bare monoclinic HfO2(-111), surface Hf atom (bonded to 6 O and H, and to Si of the adsorbate; 0.8 Å below the adsorbate-free surface's top heavy atom) beside reacted Si2H6 (split into SiH3 (on O) and SiH3 (on Hf)), coverage 0.76 per nm² by HSE06 ΔSCF on r²SCAN+rVV10 geometries (remark: its lab check passed, but had no case like this; its calibration, in a metal, may not carry over; other products may be lower; less sure for a transition metal in a compound) => Hf 4f7/2 core-electron binding energy (CEBE) from the adsorbate-free substrate's vacuum level on a scale anchored to one measured line 21.38 eV